[DFT-PBEsol] Rb2PdF2IBr (Pm) (remark: doubtful): mean electronic relative permittivity = 3.389, long-wavelength refractive index (mean over directions) = 1.841
[PBEsol+D3] KNa2TlCl4 (P2/m): formation energy = -1.90 eV/atom